r2SCAN meta-GGA run on Zn2Ga3AlIn2 (C2/m) (remark: doubtful: the cell and its end members may not have kept one structure) finished: mixing energy relative to Zn2Ga3Al3 and Zn2Ga3In3 in the Immm structure = 40.73 meV/atom